DFT results

Within r2SCAN+U+rVV10, MnCrBr₄ (P2₁2₁2) is found to have a current spin polarization P (maximized over direction) of 0.0 %, a largest altermagnetic band splitting of 0.00 eV, an average altermagnetic (AM) splitting of opposite-spin bands of 0.000 eV and a stabilization energy of the best altermagnetic state over the best non-altermagnetic state of -11.2 meV per magnetic atom.
Within r2SCAN+U, K₄AlCr₂F₁₂ (P4₂/mmc) is found to have a current spin polarization P (maximized over direction) of 0.0 %, a largest altermagnetic band splitting of 0.00 eV, an average altermagnetic (AM) splitting of opposite-spin bands of 0.000 eV and a stabilization energy of the best altermagnetic state over the best non-altermagnetic state of -0.5 meV per magnetic atom.
Within r2SCAN+U+rVV10, CsMnBr₃ (P6₃/mmc) is found to have a current spin polarization P (maximized over direction) of 0.0 %, a largest altermagnetic band splitting of 0.00 eV, an average altermagnetic (AM) splitting of opposite-spin bands of 0.000 eV and a stabilization energy of the best altermagnetic state over the best non-altermagnetic state of -0.3 meV per magnetic atom.
Within r2SCAN+rVV10, WMo₂Br₁₂ (P3̄1m) is found to have a current spin polarization P (maximized over direction) of 0.0 %, a largest altermagnetic band splitting of 0.00 eV and an average altermagnetic (AM) splitting of opposite-spin bands of 0.000 eV.